Within DFT-r2SCAN, TaNi7 in Fm-3m (-1.5% uniaxial strain along [110]) (remark: doubtful) is found to have a volume of 11 Å³/atom. Mg2BeCd3Te6 in P3m1 (-1% (0001) biaxial strain) was studied in DFT-HSE06, where its calculated smallest direct gap equals 1.954 eV, its hole mass (harmonic mean over directions) equals 0.346 m_e, its energy relative to the unstrained cell equals 1.612 meV/atom and its mean in-plane stress, positive in tension equals -0.726 GPa.